Ge2SnSiO8 (Pm, no. 6)
functional: DFT (PBE)
average electron effective mass: 0.25 m_0

Cu2In2STe3 (C2, no. 5)
functional: PBE+U
average electron effective mass: 0.05 m_0